Relaxed structures from a DFT study of Au on Al's site in Al7BN8 (Cm)

They can include metastable forms and reference structures, such as a clean host or a free molecule. Learned potentials proposed many of the starting structures, and made any amorphous part.

A periodic cell (Al104AuB15N120), relaxed in r2SCAN with forces of up to 0.14 eV/Å left:
240
Lattice="9.7746 -9.1373 5.2844 -9.7746 -9.1373 -5.2844 4.8652 -9.1373 -10.5552" pbc="T T T"
Al 0.054 -22.867 -13.143
Al 0.065 -19.818 -13.135
N -1.853 -19.733 -13.062
Al -4.852 -16.761 -13.13
Al 0.105 -16.829 -13.121
N -1.791 -17.1 -12.784
N 0.817 -21.345 -12.295
N 0.686 -18.335 -12.254
N 0.866 -15.303 -12.284
N -4.237 -15.245 -12.254
B -2.428 -18.371 -12.215
Al -2.414 -15.415 -12.21
N 2.972 -21.323 -10.685
N 2.98 -15.247 -10.674
N -1.955 -12.124 -10.702
N 3.088 -24.331 -10.564
N -1.914 -18.335 -10.596
Al -0.025 -12.202 -10.596
N 3.098 -12.203 -10.563
Al 0.121 -21.336 -10.538
Al -0.015 -18.307 -10.549
N 3.136 -18.289 -10.529
Al 0.124 -15.252 -10.548
Al -4.909 -15.24 -10.546
N -1.759 -15.222 -10.515
N 5.494 -22.825 -9.651
Al 2.484 -19.78 -9.652
Al 2.484 -16.8 -9.652
N 0.581 -13.688 -9.659
Al 2.474 -13.688 -9.66
N 0.585 -10.712 -9.666
Al 2.473 -10.707 -9.669
N 5.202 -25.916 -9.626
Al 2.485 -22.87 -9.643
N 0.612 -19.796 -9.629
N 5.482 -19.835 -9.635
N 0.6 -16.796 -9.64
N -4.275 -16.735 -9.634
Al -2.392 -16.742 -9.623
N 5.49 -16.732 -9.639
N -4.292 -13.729 -9.635
Al -2.422 -13.739 -9.646
N 5.484 -13.73 -9.645
N 5.476 -10.638 -9.64
N 8.081 -23.516 -8.243
Al 4.997 -22.871 -7.862
Al 0.068 -19.824 -7.857
Al 4.915 -19.752 -7.877
Al 0.064 -16.751 -7.862
Al 4.941 -16.753 -7.866
Al 9.837 -16.754 -7.863
Al 0.058 -13.72 -7.873
Al 4.943 -13.696 -7.869
Al 0.076 -10.658 -7.874
Al 4.941 -10.678 -7.863
N 3.071 -22.959 -7.796
Al 9.824 -19.851 -7.85
N 3.024 -19.679 -7.802
N 3.026 -16.885 -7.809
N -1.854 -16.633 -7.789
N 7.92 -16.618 -7.814
N -1.86 -13.822 -7.811
N 7.912 -13.847 -7.801
Al -4.823 -13.692 -7.848
N 3.024 -13.586 -7.822
N -6.741 -10.762 -7.786
N 3.02 -10.79 -7.822
Al -4.829 -10.657 -7.844
N -1.84 -10.537 -7.794
N 3.006 -7.478 -7.751
N 7.868 -19.918 -7.733
N 10.34 -21.432 -7.056
N 0.664 -21.328 -6.99
Al 2.499 -21.329 -6.979
N 5.724 -21.26 -6.977
N 0.81 -18.284 -7.017
B 2.439 -18.28 -7.001
N 5.534 -18.265 -6.997
N 10.556 -18.308 -7.027
Al 7.371 -18.197 -6.962
N -4.07 -15.232 -7.021
B -2.442 -15.238 -6.997
N 0.646 -15.232 -7.011
Al 2.487 -15.231 -7.005
N 5.703 -15.229 -7.025
B 7.339 -15.218 -7.006
N 10.412 -15.243 -7.004
B -7.324 -12.161 -6.987
N -4.233 -12.176 -6.997
Al -2.393 -12.181 -6.983
N 0.813 -12.19 -7.033
B 2.446 -12.178 -7.018
N 5.532 -12.193 -7.002
Al 7.372 -12.214 -6.974
N 0.659 -9.153 -7.002
N 5.691 -9.171 -6.995
N -4.048 -9.131 -7.022
B -2.416 -9.131 -6.996
Al 2.496 -9.144 -6.978
B 7.178 -20.898 -6.764
N 2.969 -18.281 -5.414
N 12.709 -18.31 -5.43
N -1.917 -15.232 -5.408
N 7.878 -15.234 -5.405
N -6.796 -12.154 -5.397
N 2.978 -12.177 -5.435
N -1.884 -9.148 -5.408
N 2.973 -6.089 -5.376
Al 0.11 -18.283 -5.261
Al 4.865 -18.267 -5.28
Al 9.915 -18.27 -5.253
Al 14.621 -18.279 -5.276
Al -0.017 -15.23 -5.293
N 3.131 -15.233 -5.286
Al 5.01 -15.231 -5.27
Al 9.788 -15.241 -5.272
Al -4.897 -12.172 -5.278
N -1.749 -12.187 -5.266
Al 0.126 -12.187 -5.273
Al 4.878 -12.193 -5.287
N 8.02 -12.201 -5.251
N -6.597 -9.11 -5.255
Al -4.722 -9.129 -5.254
Al 0.009 -9.15 -5.286
N 3.136 -9.144 -5.251
Al 0.155 -6.099 -5.261
N 3.119 -21.312 -5.243
Al 4.974 -21.315 -5.211
N 8.023 -18.259 -5.249
Al 5.013 -9.153 -5.249
N 0.604 -19.822 -4.353
Al -2.398 -16.791 -4.373
N 5.507 -16.78 -4.376
Al 7.389 -16.766 -4.359
N 0.595 -16.731 -4.379
Al 2.475 -16.723 -4.405
N 10.423 -16.734 -4.358
Al 12.349 -16.721 -4.364
N -4.277 -13.678 -4.368
Al -2.394 -13.673 -4.376
N 0.61 -13.735 -4.383
Al 2.489 -13.727 -4.423
N 5.512 -13.689 -4.38
Al 7.39 -13.69 -4.366
N -4.255 -10.688 -4.358
Al -2.377 -10.698 -4.371
N 0.623 -10.648 -4.365
Al 2.501 -10.637 -4.373
N 0.624 -7.653 -4.361
Al 2.501 -7.656 -4.359
N -4.195 -7.596 -4.359
Al -2.334 -7.591 -4.37
N 0.612 -4.544 -4.355
Al 2.488 -4.535 -4.352
Al 2.48 -19.816 -4.35
N 5.491 -19.76 -4.346
Al 7.37 -19.707 -4.31
N 10.382 -13.736 -4.345
N 5.487 -10.706 -4.349
Al 7.37 -10.736 -4.33
Al -7.285 -10.575 -4.344
Au -6.98 -7.256 -4.149
Al -4.757 -4.744 -2.692
Al 0.056 -16.771 -2.595
Al 9.879 -16.767 -2.585
Al 4.96 -16.747 -2.602
N 3.038 -16.634 -2.593
N 3.052 -13.787 -2.619
Al 0.075 -13.704 -2.602
Al 4.969 -13.724 -2.607
Al 9.846 -13.698 -2.572
Al 0.088 -10.688 -2.588
Al 4.956 -10.659 -2.576
Al 0.098 -7.616 -2.58
Al 4.958 -7.633 -2.573
Al 0.078 -4.585 -2.576
N -1.862 -16.893 -2.532
N 7.955 -16.886 -2.527
N -1.841 -13.586 -2.541
N 7.936 -13.584 -2.521
N -1.822 -10.807 -2.531
N 7.926 -10.805 -2.501
N 3.042 -10.532 -2.521
N 3.043 -7.745 -2.512
N -1.808 -7.521 -2.518
N -1.835 -4.723 -2.535
N 3.04 -4.436 -2.513
N 0.811 -15.238 -1.776
B 2.464 -15.226 -1.841
N 5.585 -15.243 -1.767
N 0.65 -18.274 -1.723
Al 2.488 -18.223 -1.682
Al -2.391 -15.231 -1.723
Al 7.418 -15.24 -1.716
N 10.604 -15.224 -1.731
B 12.228 -15.248 -1.704
B -2.42 -12.201 -1.731
N 0.675 -12.198 -1.722
Al 2.516 -12.185 -1.726
N 5.713 -12.192 -1.745
B 7.348 -12.191 -1.715
Al -2.35 -9.171 -1.705
N 0.834 -9.153 -1.738
Al 7.382 -9.151 -1.698
B 2.457 -9.15 -1.721
N 5.542 -9.148 -1.712
B -2.402 -6.138 -1.715
N 0.67 -6.098 -1.718
Al 2.508 -6.089 -1.703
Al -2.42 -3.095 -1.732
N 0.822 -3.046 -1.738
N 3.059 -15.08 -0.449
N 7.883 -12.181 -0.123
N 2.981 -9.146 -0.106
Al 0.1 -15.247 -0.001
Al 4.938 -15.243 -0.05
N 8.062 -15.244 0.007
Al -0.003 -12.195 -0.014
N 3.15 -12.176 0.026
Al 5.035 -12.205 0.011
Al 9.777 -12.182 0.007
Al 0.142 -9.142 0.017
Al 4.878 -9.148 0.003
N 8.009 -9.15 0.028
Al 0.008 -6.095 -0.002
N 3.14 -6.083 0.022
Al 5.016 -6.092 0.023
Al 0.123 -3.045 0.015
Al 2.488 -13.732 0.748
N 5.583 -13.75 0.847
Al 7.435 -13.75 0.887
Al 2.485 -10.703 0.911
N 5.478 -10.651 0.927
Al 7.371 -10.642 0.914
Al 2.502 -7.577 0.904
N 5.496 -7.648 0.912
Al 2.499 -4.586 0.908
Al 9.833 -10.653 2.71
N 7.903 -10.57 2.755
B 7.33 -9.166 3.562

A periodic cell (Al104AuB15N120, charge +2), relaxed in r2SCAN with forces of up to 0.12 eV/Å left:
240
Lattice="9.7746 -9.1373 5.2844 -9.7746 -9.1373 -5.2844 4.8652 -9.1373 -10.5552" pbc="T T T"
Al -4.855 -18.295 -15.781
Al 0.062 -22.874 -13.136
Al 0.067 -19.831 -13.116
Al -4.815 -16.759 -13.076
N -1.846 -19.738 -13.041
Al 0.12 -16.824 -13.042
N -1.799 -17.113 -12.778
N 0.821 -21.355 -12.287
N 0.861 -15.285 -12.268
B -2.424 -18.398 -12.197
N 0.684 -18.345 -12.238
Al -2.407 -15.411 -12.197
N -4.221 -15.23 -12.243
N 2.978 -21.339 -10.68
N 2.975 -15.235 -10.674
N -1.944 -12.115 -10.704
N -1.91 -18.334 -10.601
Al -0.013 -12.186 -10.586
N 3.101 -12.17 -10.558
N 3.155 -24.391 -10.531
Al 0.131 -21.347 -10.528
Al -0.009 -18.314 -10.526
N 3.135 -18.289 -10.526
Al -4.909 -15.228 -10.532
N -1.75 -15.213 -10.516
Al 0.131 -15.237 -10.524
N 0.589 -13.672 -9.654
Al 2.483 -13.669 -9.652
N 0.613 -10.695 -9.666
N 5.55 -25.865 -9.593
Al 2.513 -22.885 -9.634
N 5.507 -22.813 -9.645
N 0.621 -19.805 -9.626
Al 2.49 -19.784 -9.647
N 5.481 -19.83 -9.636
N 0.602 -16.793 -9.639
Al 2.486 -16.797 -9.649
N -4.273 -16.729 -9.637
Al -2.392 -16.735 -9.624
N 5.484 -16.728 -9.638
N -4.287 -13.719 -9.634
Al -2.419 -13.728 -9.644
N 5.482 -13.729 -9.64
Al 2.512 -10.694 -9.585
N 5.514 -10.663 -9.602
N 8.092 -23.6 -8.294
Al 5.001 -22.857 -7.852
Al 9.806 -19.864 -7.872
Al 0.071 -19.824 -7.857
Al 4.917 -19.747 -7.876
Al 4.939 -16.751 -7.864
Al 0.065 -16.747 -7.861
Al -4.826 -13.684 -7.851
Al 0.064 -13.713 -7.868
Al 4.943 -13.701 -7.862
Al -4.827 -10.662 -7.854
Al 0.08 -10.652 -7.871
N 3.08 -22.952 -7.784
N 3.03 -19.676 -7.801
N 3.026 -16.886 -7.808
N -1.854 -16.624 -7.798
N 7.92 -16.619 -7.816
N 7.92 -13.851 -7.798
N -1.857 -13.815 -7.814
N 3.028 -13.588 -7.815
N -6.744 -10.758 -7.781
N 3.025 -10.829 -7.754
Al 4.938 -10.698 -7.834
N -1.843 -10.522 -7.788
N 7.87 -19.915 -7.738
N 3.049 -7.452 -7.739
N 10.33 -21.426 -7.058
N 10.595 -18.303 -7.075
N 0.667 -21.328 -6.989
Al 2.501 -21.318 -6.975
N 5.731 -21.258 -6.976
N 0.813 -18.283 -7.022
B 2.442 -18.277 -7.007
N 5.536 -18.262 -6.997
Al 7.367 -18.194 -6.963
N 10.426 -15.254 -6.989
N -4.072 -15.223 -7.028
B -2.442 -15.223 -7.013
N 0.649 -15.23 -7.013
Al 2.489 -15.231 -7.006
N 5.708 -15.232 -7.024
B 7.336 -15.218 -7.004
B -7.329 -12.167 -6.989
N -4.233 -12.17 -6.996
Al -2.391 -12.177 -6.981
N 0.81 -12.185 -7.025
B 2.45 -12.177 -6.994
N 5.54 -12.207 -6.985
Al 7.377 -12.23 -6.959
N 5.693 -9.178 -6.985
N -4.067 -9.125 -7.025
B -2.431 -9.124 -7.003
N 0.661 -9.142 -6.999
Al 2.505 -9.149 -6.971
B 7.183 -20.886 -6.759
N 2.968 -18.28 -5.415
N -1.913 -15.22 -5.422
N 7.875 -15.234 -5.407
N -6.787 -12.16 -5.4
N 2.972 -12.185 -5.407
N -1.934 -9.126 -5.39
N 2.974 -6.077 -5.367
Al 0.111 -18.28 -5.275
Al 4.863 -18.266 -5.285
N 8.05 -18.26 -5.262
Al 9.947 -18.268 -5.266
Al -0.014 -15.226 -5.299
N 3.131 -15.235 -5.284
Al 5.01 -15.234 -5.273
Al 9.773 -15.236 -5.27
Al -4.89 -12.184 -5.278
N -1.758 -12.183 -5.258
Al 0.119 -12.182 -5.273
Al 4.871 -12.197 -5.278
Al -4.722 -9.156 -5.271
N -6.634 -9.146 -5.258
Al -0.008 -9.139 -5.282
Al 0.139 -6.097 -5.259
N 3.119 -21.307 -5.237
Al 4.976 -21.308 -5.21
N 8.03 -12.208 -5.242
Al 5.006 -9.154 -5.232
N 3.131 -9.138 -5.242
N 12.87 -18.253 -5.051
Al 2.477 -19.81 -4.357
Al -2.41 -16.773 -4.443
N 5.512 -16.783 -4.38
Al 7.394 -16.771 -4.367
N 0.59 -16.732 -4.379
Al 2.473 -16.725 -4.416
N 10.399 -16.727 -4.351
N -4.274 -13.682 -4.361
Al -2.393 -13.677 -4.373
N 0.604 -13.733 -4.383
Al 2.483 -13.732 -4.42
N 5.512 -13.693 -4.383
Al 7.386 -13.692 -4.366
Al -2.387 -10.703 -4.359
N 0.605 -10.637 -4.367
Al 2.489 -10.634 -4.37
Al -2.374 -7.575 -4.356
N 0.608 -7.646 -4.359
Al 2.49 -7.649 -4.357
N 0.596 -4.542 -4.353
N 0.597 -19.812 -4.347
N 5.497 -19.753 -4.348
Al 7.378 -19.699 -4.312
Al 12.28 -16.709 -4.284
N 10.409 -13.752 -4.346
N -4.275 -10.686 -4.348
N 5.49 -10.707 -4.35
Al 7.371 -10.742 -4.332
Al -7.276 -10.639 -4.31
N -4.365 -7.57 -4.343
Al 2.478 -4.527 -4.347
Au -6.939 -7.352 -4.193
Al -4.752 -4.743 -2.694
N -1.885 -16.939 -2.577
Al 0.054 -16.783 -2.605
Al 9.856 -16.765 -2.574
Al 4.956 -16.745 -2.618
N 3.03 -16.637 -2.592
N 3.045 -13.803 -2.608
Al 0.069 -13.7 -2.61
Al 4.966 -13.717 -2.623
Al 9.858 -13.699 -2.572
Al 0.083 -10.685 -2.588
Al 4.951 -10.654 -2.582
Al 0.082 -7.611 -2.581
Al 4.951 -7.626 -2.577
Al 0.068 -4.577 -2.572
N 7.939 -16.887 -2.522
N -1.842 -13.615 -2.528
N 7.942 -13.588 -2.524
N -1.831 -10.817 -2.525
N 7.928 -10.806 -2.508
N 3.035 -10.53 -2.52
N 3.035 -7.739 -2.514
N -1.845 -7.513 -2.522
N -1.848 -4.697 -2.529
N 3.03 -4.424 -2.508
B 2.467 -15.233 -1.868
N 0.805 -15.244 -1.788
N 5.579 -15.239 -1.783
N 5.712 -12.192 -1.755
N 0.634 -18.266 -1.693
Al 2.47 -18.233 -1.717
Al -2.38 -15.262 -1.701
Al 7.413 -15.234 -1.724
N 10.612 -15.228 -1.726
B 12.25 -15.227 -1.681
B -2.422 -12.213 -1.719
N 0.669 -12.2 -1.723
Al 2.509 -12.181 -1.732
B 7.351 -12.19 -1.732
Al -2.349 -9.181 -1.695
N 0.823 -9.147 -1.74
B 2.45 -9.142 -1.726
N 5.54 -9.142 -1.72
Al 7.381 -9.147 -1.723
B -2.407 -6.12 -1.696
N 0.654 -6.094 -1.72
Al 2.494 -6.086 -1.705
Al -2.435 -3.069 -1.717
N 0.809 -3.033 -1.733
N 3.042 -15.095 -0.453
Al 4.943 -15.177 -0.09
N 7.885 -12.182 -0.135
N 2.972 -9.142 -0.111
Al 0.154 -15.209 -0.02
N 8.026 -15.246 0.015
Al -0.001 -12.182 -0.014
N 3.151 -12.176 0.022
Al 5.033 -12.189 -0.004
Al 9.779 -12.178 0.005
Al 0.14 -9.136 0.017
Al 4.867 -9.137 -0.011
N 8.009 -9.144 0.003
Al 0.006 -6.091 0.001
N 3.134 -6.081 0.018
Al 5.007 -6.082 0.012
Al 0.124 -3.043 0.025
Al 2.492 -13.721 0.745
N 5.581 -13.73 0.847
Al 7.438 -13.731 0.89
Al 2.479 -10.696 0.904
N 5.476 -10.642 0.913
Al 7.364 -10.645 0.852
Al 2.494 -7.574 0.9
N 5.492 -7.637 0.9
Al 2.497 -4.595 0.916
Al 9.834 -10.64 2.713
N 7.879 -10.517 2.72
Al 4.954 -7.593 2.673
B 7.253 -9.153 3.196

A periodic cell (Al104AuB15N120, charge -2), relaxed in r2SCAN:
240
Lattice="9.7746 -9.1373 5.2844 -9.7746 -9.1373 -5.2844 4.8652 -9.1373 -10.5552" pbc="T T T"
Al 0.059 -22.846 -13.14
Al 0.065 -19.782 -13.141
N -1.844 -19.696 -13.068
Al 0.047 -16.783 -13.145
Al -4.837 -16.735 -13.119
Al 0.045 -13.697 -13.137
N -1.798 -16.981 -12.732
N 0.816 -21.318 -12.293
N 0.672 -18.288 -12.263
N -4.243 -15.218 -12.256
Al -2.396 -15.229 -12.285
N 0.81 -15.233 -12.299
B -2.427 -18.274 -12.195
N 2.973 -21.298 -10.684
N 2.973 -15.229 -10.68
N -1.912 -12.165 -10.663
N 3.091 -24.298 -10.576
N -1.918 -18.317 -10.58
Al -0.022 -18.278 -10.557
Al -0.014 -12.179 -10.561
Al 0.12 -21.314 -10.537
N 3.132 -18.266 -10.535
Al -4.894 -15.22 -10.549
N -1.769 -15.2 -10.518
Al 0.102 -15.228 -10.547
N 3.136 -12.193 -10.544
Al 2.481 -16.779 -9.654
Al 2.487 -13.674 -9.655
Al 2.49 -10.699 -9.662
N 5.067 -25.928 -9.627
Al 2.483 -22.855 -9.648
N 5.479 -22.809 -9.638
N 0.613 -19.771 -9.631
Al 2.491 -19.757 -9.649
N 5.486 -19.815 -9.634
N 0.602 -16.773 -9.642
N -4.279 -16.722 -9.63
Al -2.395 -16.71 -9.646
N 5.491 -16.722 -9.637
N -4.281 -13.717 -9.629
Al -2.401 -13.721 -9.64
N 0.608 -13.681 -9.644
N 5.492 -13.734 -9.638
N 0.612 -10.689 -9.641
N 5.492 -10.635 -9.638
Al 4.955 -22.857 -7.859
Al 0.069 -19.81 -7.857
Al 4.955 -19.784 -7.854
Al 9.83 -19.81 -7.857
Al 4.955 -16.759 -7.859
Al 0.064 -16.736 -7.865
Al 9.834 -16.74 -7.857
Al -4.816 -13.678 -7.854
Al 0.067 -13.709 -7.867
Al 4.956 -13.689 -7.861
Al -4.823 -10.651 -7.854
Al 4.966 -10.654 -7.86
Al 0.078 -10.642 -7.866
N 3.034 -22.961 -7.801
N 7.912 -22.647 -7.755
N 7.919 -19.899 -7.797
N 3.035 -19.666 -7.802
N 3.034 -16.873 -7.811
N -1.853 -16.618 -7.793
N 7.917 -16.621 -7.802
N -1.851 -13.819 -7.793
N 7.917 -13.833 -7.798
N 3.037 -13.577 -7.813
N -6.739 -10.786 -7.825
N 3.041 -10.774 -7.812
N -1.833 -10.532 -7.807
N 3.003 -7.461 -7.724
N 0.66 -21.316 -6.989
Al 2.503 -21.321 -6.984
N 5.699 -21.311 -7.009
B 7.345 -21.32 -6.993
N 10.427 -21.32 -6.991
N 0.816 -18.27 -7.021
B 2.452 -18.275 -7.002
N 5.545 -18.268 -6.993
Al 7.391 -18.265 -6.973
N 10.575 -18.277 -7.028
N -4.066 -15.219 -7.016
B -2.434 -15.221 -6.997
N 0.654 -15.223 -7.004
Al 2.496 -15.225 -7
N 5.709 -15.225 -7.017
B 7.347 -15.224 -6.999
N 10.416 -15.224 -7.006
B -7.312 -12.165 -6.999
N -4.228 -12.167 -6.994
Al -2.387 -12.166 -6.985
N 0.825 -12.177 -7.025
B 2.459 -12.165 -7.011
N 5.541 -12.18 -6.997
Al 7.385 -12.181 -6.98
N -4.026 -9.129 -7.026
B -2.412 -9.133 -7.008
N 0.668 -9.141 -6.991
Al 2.504 -9.13 -6.97
N 5.696 -9.141 -6.983
N 2.98 -18.27 -5.414
N 12.714 -18.322 -5.448
N -1.909 -15.222 -5.401
N 7.888 -15.231 -5.399
N -6.794 -12.185 -5.403
N 2.985 -12.169 -5.427
N -1.872 -9.14 -5.408
N 2.978 -6.08 -5.371
N 3.137 -21.314 -5.258
Al 5.015 -21.309 -5.254
Al 0.125 -18.272 -5.262
Al 4.884 -18.267 -5.277
N 8.045 -18.264 -5.251
Al -0.009 -15.223 -5.286
N 3.138 -15.224 -5.28
Al 5.018 -15.227 -5.26
Al 9.806 -15.239 -5.266
Al -4.899 -12.159 -5.277
N -1.74 -12.174 -5.266
Al 0.131 -12.174 -5.269
Al 4.886 -12.186 -5.281
N -6.559 -9.215 -5.326
Al -4.747 -9.136 -5.261
Al 0.012 -9.136 -5.279
Al 0.137 -6.087 -5.251
Al 9.94 -18.257 -5.247
N 8.017 -12.187 -5.247
N 3.135 -9.136 -5.238
Al 5.014 -9.139 -5.24
N 0.614 -19.819 -4.368
Al 2.496 -19.824 -4.368
N 5.502 -19.76 -4.353
Al 7.388 -19.749 -4.361
Al -2.389 -16.782 -4.368
N 5.516 -16.772 -4.364
Al 7.4 -16.778 -4.361
N 0.609 -16.721 -4.373
Al 2.494 -16.714 -4.381
N 10.465 -16.722 -4.354
Al 12.437 -16.711 -4.364
N -4.273 -13.67 -4.367
Al -2.392 -13.658 -4.376
N 0.611 -13.723 -4.379
Al 2.492 -13.718 -4.415
N 5.516 -13.683 -4.366
Al 7.396 -13.685 -4.363
N -4.235 -10.69 -4.354
Al -2.372 -10.683 -4.37
Al -7.261 -10.568 -4.369
N 0.626 -10.636 -4.357
Al 2.504 -10.629 -4.36
N -4.202 -7.607 -4.362
Al -2.357 -7.59 -4.372
N 0.624 -7.638 -4.353
Al 2.505 -7.639 -4.356
N 0.62 -4.537 -4.352
Al 2.501 -4.526 -4.358
N 10.376 -13.718 -4.348
N 5.484 -10.697 -4.339
Al 7.369 -10.718 -4.326
Au -7.117 -7.207 -4.131
Al 0.078 -16.754 -2.582
Al 9.893 -16.758 -2.589
Al 4.967 -16.739 -2.581
N 3.052 -16.621 -2.571
N 3.049 -13.767 -2.621
Al 0.073 -13.685 -2.593
Al 4.963 -13.725 -2.586
Al 9.848 -13.691 -2.57
Al 0.087 -10.67 -2.58
Al 4.952 -10.657 -2.563
Al 0.085 -7.6 -2.577
Al 4.962 -7.62 -2.572
Al 0.078 -4.576 -2.578
N -1.844 -16.872 -2.533
N 7.964 -16.872 -2.525
N -1.843 -13.561 -2.543
N 7.933 -13.58 -2.513
N -1.822 -10.776 -2.528
N 7.924 -10.798 -2.494
N 3.039 -10.525 -2.51
N 3.046 -7.734 -2.51
N -1.823 -7.489 -2.52
N -1.837 -4.7 -2.527
N 3.046 -4.442 -2.518
N 0.813 -15.213 -1.766
B 2.464 -15.161 -1.787
N 0.665 -18.269 -1.731
Al 2.512 -18.242 -1.683
Al -2.383 -15.213 -1.726
N 5.574 -15.234 -1.723
Al 7.407 -15.236 -1.699
N 10.591 -15.216 -1.718
B 12.221 -15.245 -1.701
B -2.42 -12.174 -1.726
N 0.668 -12.18 -1.72
Al 2.51 -12.187 -1.697
N 5.708 -12.19 -1.726
B 7.342 -12.192 -1.703
Al -2.366 -9.137 -1.708
N 0.831 -9.133 -1.734
B 2.461 -9.136 -1.714
N 5.545 -9.137 -1.712
Al 7.386 -9.136 -1.7
B -2.428 -6.093 -1.727
N 0.669 -6.087 -1.714
Al 2.509 -6.083 -1.701
Al -2.373 -3.049 -1.713
N 0.827 -3.043 -1.742
N 3.042 -14.976 -0.397
N 7.87 -12.193 -0.111
N 2.987 -9.128 -0.117
Al 4.868 -15.255 0
Al 0.12 -15.228 0.014
N 8.042 -15.226 0.029
Al 0.009 -12.183 -0.001
N 3.133 -12.16 0.036
Al 5.002 -12.198 0.03
Al 9.769 -12.184 0.01
Al 0.139 -9.134 0.023
Al 4.886 -9.141 0.006
N 8.021 -9.137 0.025
Al 0.004 -6.088 0
N 3.143 -6.088 0.025
Al 5.019 -6.083 0.026
Al 0.153 -3.04 0.022
Al 2.504 -13.702 0.919
N 5.498 -13.743 0.927
Al 7.375 -13.75 0.918
Al 2.501 -10.685 0.92
N 5.506 -10.641 0.917
Al 7.385 -10.636 0.911
Al 2.505 -7.577 0.913
N 5.502 -7.637 0.916
Al 2.508 -4.589 0.909
Al 9.858 -10.642 2.699
N 7.936 -10.549 2.741
B 7.342 -9.154 3.564
Al 9.763 -9.154 5.266
